Simulation summary

r2SCAN + T-matrix and Boltzmann transport run on 4H-SiC (#186), Ni_{C}, polytype 4H, site C(k), defect charge +2, Ni relaxed off-site (akin to interstitial + adjacent vacancy), defect density 1e20 cm^-3, scattering by free carriers excluded, direction-averaged (remark: this method missed its lab check on dopants that give free carriers; the defect's scattering is probably a little low) finished: κ_lat(200 K) = 210 W/mK, κ_lat(400 K) = 104 W/mK, κ_lat(600 K) = 75.5 W/mK